* MgHfNiZn (space group F-43m), on the lattice of MgHfPtZn: r2SCAN net spin moment 0.00 μB per atom
* TiRh₂NiB (space group P4/mmm): r2SCAN+rVV10 net spin moment 0.18 μB per atom